Compound	Space group	Case	Functional	Remark	Result
gas-phase reaction HfEt2 → HfEt + Et	-	-	ωB97M(2)//PBE0-D3(BJ)	not checked against measurements	bond dissociation enthalpy at 298 K 283.4 kJ/mol
PtAl	P2₁3	free-standing [110] nanowire (d = 0.61 nm), 14 atoms/cell, cell formula Al₇Pt₇	RPBE on rescaled r2SCAN geometries	this method missed its lab check on elements' work functions; partly reconstructed from the ideal cut	work function 4.45 eV
otherwise H-passivated Si(001)-(2×1) surface	-	band of the symmetric Si-Cl stretch of Cl bonded to Si (mixed with the symmetric Ge-Si stretch of Si bonded to two Cl and two Ge; one mode per cell) at the reacting site after the step SiCl2(g) → SiCl2* (at the two atoms of one dimer (bare Ge and bare Ge)), simulation cell of 2.4 nm²	rev-vdW-DF2	the product may have lower forms	mean length of the stretching bonds 2.069 Å
clean Mo(110)	-	RuO4 adsorbed, supercell area of 1.12 nm²	transition-state theory on rev-vdW-DF2//r2SCAN+rVV10	this method missed its lab check on desorption	Arrhenius activation energy of molecular desorption (250 °C) 8.03 eV; log10 of the rate constant of molecular desorption in s⁻¹ (150 °C) -78.1; log10 of the rate constant of molecular desorption in s⁻¹ (250 °C) -59.8; log10 of the rate constant of molecular desorption in s⁻¹ (350 °C) -47.4; log10 of the rate constant of molecular desorption in s⁻¹ (450 °C) -38.5
pseudomorphic In0.5Ga0.5P on GaAs(001)	-	In atom (bonded to 4 P at 2.52 Å; 7.7 Å into the In0.5Ga0.5P from the interface) in a stack	r2SCAN ΔSCF on HSE06 geometries	atoms' shifts narrowly missed their lab check; one small model of the interface; the alloy is an ordered stand-in	core-level In 3d binding-energy shift (relative to the mean line inside the In0.5Ga0.5P) -0.01 eV
amorphous In-Ga-Zn oxide (In:Ga:Zn = 2:1:2)	-	Zn atom (bonded to 4 O; 2.76 Å from the defect) at interstitial H (charge +1; as a hydroxyl; nearest metals In at 2.6 Å, In at 2.7 Å, Zn at 2.7 Å, Zn at 2.8 Å and Zn at 3.0 Å)	r2SCAN	such values missed their lab check; a learned potential made the glass	quadrupole coupling C_Q of ⁶⁷Zn -23.2 MHz; field-gradient asymmetry η 0.58
gas-phase reaction SiCl3(acac) → SiCl2(acac) + Cl	-	acac: acetylacetonato	a collision-limit estimate on r2SCAN-D4//PBE0-D3(BJ)	not checked against measurements	log10 of an upper bound on the high-pressure rate constant in s⁻¹ (200 °C) -13.6; log10 of an upper bound on the high-pressure rate constant in s⁻¹ (300 °C) -8.3; log10 of an upper bound on the high-pressure rate constant in s⁻¹ (400 °C) -4.5
otherwise clean GaAs(001)-β2(2×4)	-	reaction C2H5* → H* + C2H4(g) (β-hydride elimination; the group's β H atom goes to a surface As atom that is bonded to its site) at a threefold atom at the trench's edge and the dimer atom that it bears (Ga-C2H5 and bare As), 2.55 nm² cell	r2SCAN+rVV10	-	zero-point correction to the activation barrier -0.19 eV; zero-point correction to the reaction energy (to the separated products) -0.17 eV
SiO₂/Si₃N₄ stack	-	Si atom (bonded to 4 N at 1.71 to 2.03 Å; 2.7 Å from the defect's centre; 2.1 Å into the amorphous Si3N4 from the interface) at an O vacancy (charge +2; 0.4 Å into the amorphous Si3N4 from the interface) in a stack	HSE06 ΔSCF	atoms' shifts narrowly missed their lab check; one small model of the interface; the frozen core made Si's shifts 12% too large in test molecules	core-level Si 2p binding-energy shift (relative to the same atom without the defect) 1.29 eV
cyclo[CH(SiCl)CHCHCHCH]* -> cyclo[CH(Si)CHCHCHCH]* + Cl* on Si-terminated TaSi₂(10-12)	-	-	rev-vdW-DF2	-	Cl-Si distance in the transition state (breaking bond) 3.03 Å; magnitude of the transition state's imaginary frequency (rigid slab) 55 cm-1; net Bader charge on the adsorbate in the transition state -1.99 e; zero-point correction to the forward barrier -0.02 eV
a-SiO₂ functionalized with OH at 4.1 groups/nm²	-	Hf atom (bonded to 4 Br, and to 2 O of the surface) of intact adsorbed HfBr4, 0.69 nm⁻² coverage	PBEsol ΔSCF on r2SCAN+rVV10 geometries	not checked against measurements; one small patch, and a learned potential made the glass; the surface is metastable, as it has a lower form; less sure for a transition metal in a compound	core-level Hf 4f7/2 binding-energy shift (relative to Hf bonded to 4 Br in gaseous HfBr4) -1.05 eV
the reaction C2H2* + O* → CHC* + OH* on Ir(211)	-	-	RPBE//rev-vdW-DF2	-	activation barrier from the separately adsorbed reactants 1.97 eV
an isolated pair of neutral Si and Ta atoms	-	lowest electronic state found, relative to the separate atoms	scalar-relativistic PBE0	not checked against measurements	interaction energy (0.6 Å apart) 791.2 eV; interaction energy (0.7 Å apart) 464.6 eV; interaction energy (0.8 Å apart) 289.8 eV
tetragonal P42/nmc HfO₂ with Sc substituting 12.5% of the cation sites and F substituting 6.25% of the anion sites	-	fully relaxed, single Hf₂₈Sc₄O₆₀F₄ SQS	r2SCAN+rVV10	the tetragonal cell is distorted, and is tetragonal only on average	density 9.724 g/cm³; effective polar phonon frequency 265 cm-1
tetragonal rutile SnO₂	-	Ge on the Sn site (Ge(Sn))	r2SCAN	-	unpaired electrons (charge +1) 1; unpaired electrons (charge 0) 0.0
Ruddlesden-Popper Sr3Ti2O7	-	(001) film clamped to the lattice of SrMoO3, space group Cmc21, the ideal Ruddlesden-Popper cell's axes a ≤ b, single domain at 0 K and fixed strain	PBEsol	the same calculation in r2SCAN+rVV10 missed its lab check; functionals give different space groups; the cell is polar, so this may be a frozen ferroelectric's response	mean static permittivity 99.3; static permittivity normal to the film 25.1; static permittivity along a 136; static permittivity along b 136; static permittivity along c 25.1
gas-phase reaction ZrCp2F2 → ZrCp2F + F	-	-	a collision-limit estimate on r2SCAN-D4//PBE0-D3(BJ)	not checked against measurements	log10 of an upper bound on the high-pressure rate constant in s⁻¹ (200 °C) -46.1; log10 of an upper bound on the high-pressure rate constant in s⁻¹ (300 °C) -34.9; log10 of an upper bound on the high-pressure rate constant in s⁻¹ (400 °C) -27.1
low-density amorphous structure of InGaZnO₄ at 5.53 grams per cubic centimetre	-	O atom (bonded to 2 In and 1 Ga; 2.60 Å from the defect) at an O vacancy (charge 0; the missing O was bonded to 1 In, 1 Ga and 1 Zn; nearest metals Ga at 1.5 Å, Zn at 1.7 Å, In at 2.1 Å, Ga at 2.8 Å and Ga at 3.3 Å)	HSE06 on r2SCAN geometries	such values missed their lab check; a learned potential made the glass	quadrupole coupling C_Q of ¹⁷O 5.93 MHz
CHNC adsorbed on Ni(111)	-	-	rev-vdW-DF2	-	net Bader charge on the adsorbate -0.73 e; work function change on adsorption (one adsorbate per 0.85 nm²) -0.06 eV; highest harmonic wavenumber of the adsorbate 2935 cm-1
first intermediate in the aqueous cleavage of the Si-O bond of Si(OSiH3)2(OH)-OSiH3 (a cluster model of SiO2) by H2O2 (keeping its O-O bond)	-	3 further explicit waters, etchant at 1 mol/L, associative path; at this point: adduct	B3LYP-D4/C-PCM	-	Si-O distance (bond to the leaving group) 1.722 Å
zincblende GeSi	-	C on the Ge site (C(Ge)), modeled as ordered, uncharged defects at 1E20/cm³	r2SCAN + T-matrix and Boltzmann transport	this method missed its lab check; the real, disordered material conducts heat much less well	lattice thermal conductivity at 300 K (free paths limited by boundaries to 20 nm) 7.80 W/(m K); lattice thermal conductivity at 300 K (free paths limited by boundaries to 100 nm) 17.4 W/(m K); lattice thermal conductivity at 300 K (free paths limited by boundaries to 1000 nm) 39.3 W/(m K)
Si₃N₄(0001) (β phase, NH₂: 6.0 nm⁻², NH: 6.0 nm⁻²)	-	C atom (in CH2O; bonded to 2 H and O, and to N of the surface) of reacted HCHO (turned into CH4NO (with NH2 from the slab, on Si)), 0.67 nm⁻² coverage	PBEsol ΔSCF on r2SCAN+rVV10 geometries	not checked against measurements; other products may be lower	core-level C 1s binding-energy shift (relative to C bonded to 2 H and O in gaseous HCHO) -3.29 eV
surface step CNH₂(ads) → NH₂(ads) + C(ads) on C54-phase TiSi₂(111) with Si termination	-	-	harmonic transition-state theory on optB88-vdW//rev-vdW-DF2	the same calculation in rev-vdW-DF2 missed its lab check on barriers; the surface itself rearranges	log10 of the backward rate constant in s⁻¹ (300 °C, per site at unit coverages) -0.5
MgO(100) at zero adsorbate coverage	-	ligand transfer O* + Hhfac → O-H* + hfac*, which hands hfac to a top Mg atom (originally bonded to 5 O), cell area 1.41 nm²	ωB97M-V//r2SCAN+rVV10	not checked against measurements	reaction energy (from the separated reactants to the product) -2.17 eV
rutile TiO₂ codoped with 1 Zn_Ti and 1 W_Ti per 8 f.u.	-	lowest-energy configuration found, relaxed at zero stress, space group Cm, ideal rutile axes a ≤ b, single domain, clamped, 0 K	r2SCAN+rVV10 with PBEsol's Born charges and ε∞	this method missed its lab check; functionals give different space groups; the cell is polar, so this may be a frozen ferroelectric's response; undoped rutile TiO2 comes out much too soft	permittivity between fields of ±1 MV/cm (along b) 119; polarization induced by 1 MV/cm (along b, in the stiffer sense) 10.28 μC/cm²; energy density stored at 1 MV/cm (along b, in the stiffer sense) 4.47 J/cm³; polarization induced by 1 MV/cm (along b, in the softer sense) 10.53 μC/cm²; energy density stored at 1 MV/cm (along b, in the softer sense) 4.57 J/cm³
intermediate in the aqueous cleavage of the Ge-O bond of Ge(OH)3-OSiH3 (a cluster model of SiGe's oxide) by OH⁻	-	3 further explicit waters, etchant at 1 mol/L, associative path; at this point: adduct	B3LYP-D4/C-PCM	-	Ge-O distance (bond to the leaving group) 1.893 Å
hydroxylated anatase TiO₂(001) at a terminal OH coverage of 4.7 nm⁻²	-	surface O atom (bonded to H and Ti, and to Ti of the adsorbate; donating an H bond to O; 0.2 Å below the adsorbate-free surface's top heavy atom) beside the adsorbed product of the step O-Ti(NMe2)3* + H2O → O-Ti(NMe2)2(OH)* + HNMe2 (earlier: Ti(NMe2)4 binds at O-H and loses NMe2 as HNMe2), 0.78 nm⁻² coverage	HSE06 ΔSCF on r2SCAN+rVV10 geometries	its lab check passed, but had no case like this; the real surface's full reconstruction is left out; the product may have lower forms	core-level O 1s binding energy (from the vacuum level of the adsorbate-free surface, calibrated to one measured line) 536.90 eV; core-level O 1s binding-energy shift (relative to the substrate's own line) 1.15 eV
amorphous In-Ga oxide (In:Ga = 3:1)	-	In atom (bonded to 6 O; to 5 O without the defect; 3.87 Å from the defect) at an O vacancy (charge 0; the missing O was bonded to 3 In and 1 Ga; nearest metals In at 1.9 Å, In at 2.2 Å, In at 2.5 Å, Ga at 3.1 Å and Ga at 3.5 Å)	HSE06 on r2SCAN geometries	such values missed their lab check, which had only other elements; a learned potential made the glass; it may ionize in a larger cell; includes a lasting rearrangement of the glass; the sign means little, as η is near 1	quadrupole coupling C_Q of ¹¹⁵In 232 MHz
clean W(110)	-	O atom (bonded to C and Hf) of intact adsorbed Hf(OMe)4, 0.88 nm⁻² coverage	r2SCAN on r2SCAN+rVV10 geometries	-	Bader charge of O (ground state) -1.23 e; Bader charge of O (with the core hole, counting its charge) -0.72 e; adsorbate's gain of Bader electrons with the core hole (which overstates the charge transfer) 0.71
Au	Fm-3m	free-standing 0.87 nm diameter [100] nanowire, 14 atoms per repeat, 300 K, current along the wire	PBEsol + non-self-consistent spin-orbit coupling on rescaled r2SCAN geometries	not checked against measurements; partly reconstructed from the ideal cut	ballistic conductance (Fermi level shifted by -0.2 eV) 5.31 G₀; ballistic conductance (Fermi level shifted by -0.1 eV) 7.02 G₀; ballistic conductance (Fermi level shifted by +0.1 eV) 6.36 G₀; ballistic conductance (Fermi level shifted by +0.2 eV) 3.34 G₀
HfF₄ adsorbed on Ru(0001) bearing a monolayer H overlayer in fcc hollows	-	adsorbed as the whole molecule, 0.99 per square nanometre	rev-vdW-DF2	not checked against measurements	adsorption energy (negative if bound) -0.28 eV
bare monoclinic HfO2(-111)	-	surface Hf atom (bonded to 7 O; 1.4 Å below the surface's top heavy atom; one of 3 alike)	HSE06 ΔSCF on r2SCAN+rVV10 geometries	its lab check passed, but had no case like this; its calibration, in a metal, may not carry over; less sure for a transition metal in a compound	core-level Hf 4f7/2 binding energy (from the vacuum level, calibrated to one measured line) 21.30 eV